First-principles data

With r²SCAN, we obtain for tetragonal Co3Pt in P4/mmm, tetragonal a magnetic moment of 1.54 μB/atom. Calculations on tetragonal LaCr2P2 in I4/mmm, tetragonal with r²SCAN yield a magnetic moment of 0.00 μB/atom. With r²SCAN+U, we obtain for Rb3FeF6 in Fm-3m a magnetic moment of 0.00 μB/atom. Calculations on monoclinic C8H10O8P2U in P2_1/c, monoclinic with r²SCAN+rVV10 yield a magnetic moment of 0.00 μB/atom.